Calculated properties

Q: What does RPBE on rescaled rev-vdW-DF2 geometries give for inward hopping of H at the Cu (111) facet (H coverage 2.0 × 10¹⁴ cm⁻², on-surface → subsurface (to 2.15 Å depth), lowest-energy site for each)?
A: The overall barrier (without zero-point energy) is 0.70 eV.

Task: estimate the GGA-PBEsol result for CaNiGa<sub>2</sub> in Cmcm (structure optimized with r2SCAN, axes chosen so that b > c > a).
Answer: product ρλ of resistivity and mean free path (constant mean free path, along a) 11.8 ×10⁻¹⁶ Ω m², product ρλ of resistivity and mean free path (constant mean free path, along b) 17.9 ×10⁻¹⁶ Ω m², product ρλ of resistivity and mean free path (constant mean free path, along c) 10.2 ×10⁻¹⁶ Ω m² and product ρλ of resistivity and mean free path (constant mean free path, from the conductivity's mean over directions) 12.6 ×10⁻¹⁶ Ω m²

Task: estimate the ωB97M-V/SMD//B3LYP-D4 with 12 explicit outer waters plus a DLPNO-CCSD(T) correction found without them result for the aqueous equilibrium [SbF4(OH)2]⁻ + HF ⇌ [SbF5(OH)]⁻ + H2O (remark: not checked against measurements, and ωB97M-V/SMD's mean absolute error on binding constants is 1.8 log units).
Answer: log10 of the equilibrium constant at 25 °C -1.0

Task: estimate the r2SCAN ΔSCF on r2SCAN+rVV10 geometries result for an O atom (in ClMoO2; bonded to Mo, and to Ru of the surface; one of 2 alike) of reacted MoO2Cl2 (split into ClMoO2 (on O and Ru) and Cl (on Ru)) on Ru(0001), with a quarter layer of O in hcp hollows (2×2) (coverage 0.99 per nm²) (remark: its lab check passed, but had no case like this; other products may be lower).
Answer: core-level O 1s binding energy (from the Fermi level, calibrated to one measured line) 529.93 eV

Q: What does HSE06 on r2SCAN geometries give for an O atom (bonded to 2 Ga and 1 Zn at 1.82 to 2.10 Å) in amorphous-phase InGaZnO<sub>4</sub> (pristine structure from quench run 2) (remark: such values missed their lab check; a learned potential made the glass)?
A: The quadrupole coupling C_Q of ¹⁷O is 4.94 MHz.

Q: What does DLPNO-CCSD(T)/CBS//B3LYP-D4 plus ωB97M-V/SMD solvation give for the Si(NH<sub>2</sub>)<sub>2</sub>(OH)-NH<sub>2</sub> + H2O reaction in aqueous solution (Si–N cleavage, silicon nitride cluster model) (3 additional explicit water molecules, pure water, associative mechanism) (remark: this method missed its lab check)?
A: The Gibbs energy of the reactant complex relative to the separated reactants (25 °C) is 12.1 kJ/mol, the Gibbs energy of the first transition state relative to the separated reactants (Si-O forms and 2 H transfers, 25 °C) is 66.7 kJ/mol, the Gibbs energy of the intermediate relative to the separated reactants (adduct, 25 °C) is -7.2 kJ/mol, the Gibbs energy of the second transition state relative to the separated reactants (Si-N breaks, 25 °C) is 0.2 kJ/mol and the Gibbs energy of the product complex relative to the separated reactants (25 °C) is -60.7 kJ/mol.

Task: estimate the LAK on r2SCAN geometries result for an O atom (neighbours Zn at 1.96 Å (which has 3 O), Zn at 2.02 Å (4 O), In at 2.19 Å (6 O), Ga at 2.23 Å (6 O), In at 2.37 Å (4 O); 3.15 Å from the defect) at an O vacancy holding one H (charge 0; as H on metal; the missing O was bonded to 2 Ga and 1 Zn; nearest metals In at 1.9 Å, Zn at 2.2 Å, Ga at 2.7 Å, In at 3.0 Å and Ga at 3.1 Å) in amorphous In-Ga-Zn-O (In:Ga:Zn = 1:1:2) (remark: not checked against measurements; a learned potential made the glass; it may ionize in a larger cell; this form is never the stable one in HSE06).
Answer: isotropic ¹⁷O hyperfine coupling -102 MHz, principal ¹⁷O hyperfine value (smallest in size) -86.0 MHz, principal ¹⁷O hyperfine value (middle in size) -86.0 MHz and principal ¹⁷O hyperfine value (largest in size) -134 MHz

Task: estimate the optB88-vdW//r2SCAN+rVV10 result for the reaction Hf(NEtMe)4 → Hf(NEtMe)3* + NEtMe* (with further changes of bonds; Hf(NEtMe)4 = tetrakis(ethylmethylamido)hafnium) on bare C54-phase TiSi<sub>2</sub>(001) (supercell area of 1.57 nm²) (remark: r2SCAN+rVV10 missed its lab check on barriers; its electronic state is in doubt; other bonds change too; the saddle may be that of another motion; the slab has a lower form).
Answer: transition-state energy (relative to the separated reactants) -2.63 eV

Q: What does RPBE-D3//r2SCAN+rVV10 give for AlMe3 adsorbed on α-cristobalite SiO2(101) with 4.9 Si-CH3 per nm² (molecular adsorbate, areal density 0.61 nm⁻²) (remark: not checked against measurements)?
A: The adsorption energy (against half a free Al2Me6 molecule) is 0.00 eV.

Q: What does a mean-field microkinetic model on optB88-vdW//rev-vdW-DF2 (worse than guessing on published processes) give for thermal ALD of Al3Ti on Al-terminated Al3Ti(110) from Ti(CH3CH(CH3)O)4, then Al(CH3CH(CH2)CH3)3 (doses: 10 Pa for 2 s then 100 Pa for 10 s, with 5 s purges) (remark: this model missed its lab check; the model has no sink for the precursor's carbon, so any that stays limits growth; saturation is unsure, as dense layers rebuild the surface; no growth of Al3Ti, with solid Al2O3 favoured; that may be false, as this functional puts deposition too far uphill; the co-reactant alone keeps depositing its own metal; not yet steady)?
A: The net Al growth per cycle (200 °C) is 0.016 atoms/nm² and the net Ti growth per cycle (200 °C) is 0.00 atoms/nm².

Q: What does DD-PBE0 on HSE06 geometries give for a boron-for-silicon substitution paired with a boron-for-carbon substitution in 4H-SiC (4H host, Si-sublattice h site and C-sublattice k site, -1 charge state, spin-1/2, near-Cs symmetry)?
A: The net spin on all the B atoms is 0.56 electrons, the net spin on all the C atoms is 0.31 electrons and the net spin on all the Si atoms is 0.12 electrons.

Q: What does DD-r2SCAN give for a gallium vacancy defect in zinc blende GaP (minimum-energy configuration at every charge state) (remark: not checked against measurements)?
A: The relaxation volume (charge -2, Fermi level at the valence band top) is -9.9 Å³, the relaxation volume (charge -2, Fermi level at the conduction band bottom) is -4.2 Å³, the slope of the formation energy with tensile biaxial strain in the (001) plane (charge -2, Fermi level at the valence band top) is 64 meV/%, the slope of the formation energy with tensile strain under uniaxial stress along [110] (charge -2, Fermi level at the valence band top, minimum over orientations) is 10 meV/% and the slope of the formation energy with tensile strain under uniaxial stress along [110] (charge -2, Fermi level at the valence band top, maximum over orientations) is 53 meV/%.

Q: What does a collision-limit estimate on ωB97M(2)//PBE0-D3(BJ) give for the gas-phase reaction PH2(CF3) → PH2 + CF3 (remark: not checked against measurements)?
A: The log10 of an upper bound on the high-pressure rate constant in s⁻¹ (200 °C) is -15.4, the log10 of an upper bound on the high-pressure rate constant in s⁻¹ (300 °C) is -9.6 and the log10 of an upper bound on the high-pressure rate constant in s⁻¹ (400 °C) is -5.5.

Q: What does a collision-limit estimate on CCSD(T)//PBE0-D3(BJ) give for the gas-phase reaction HfF(OH)3 → Hf(OH)3 + F (remark: not checked against measurements)?
A: The log10 of an upper bound on the high-pressure rate constant in s⁻¹ (200 °C) is -57.3, the log10 of an upper bound on the high-pressure rate constant in s⁻¹ (300 °C) is -44.5 and the log10 of an upper bound on the high-pressure rate constant in s⁻¹ (400 °C) is -35.5.

Task: estimate the r2SCAN+rVV10 result for the reaction Si-F + NH3 → Si-NH2 + HF of one molecule with one Si-F bond in FSG (SiOF) with 7 at.% F (modeled as Si<sub>36</sub>F<sub>8</sub>O<sub>68</sub>) (at one 1.58 Å bond picked for a low transition state, with the attacked Si bonded to F at 1.58, O at 1.60, O at 1.61 and O at 1.62 Å, and the leaving F to Si at 1.58 Å, the 2nd of 2 such) (remark: the glass is a bond-switching model; other bonds change too; the highest of 2 saddles; rough, as the saddle's unstable mode wasn't resolved).
Answer: zero-point correction to the transition-state energy (relative to the free gas and the empty glass) 0.03 eV

Q: What does HSE give for an interstitial gold atom in monoclinic HfO<sub>2</sub> (spin-polarized, total moment 0 μB at charge state +3 and 1 μB at charge state +2) (remark: one charge is never the lowest (negative U); such values missed their lab check)?
A: The emission width at 0 K (electron capture at charge +3) is 0.66 eV.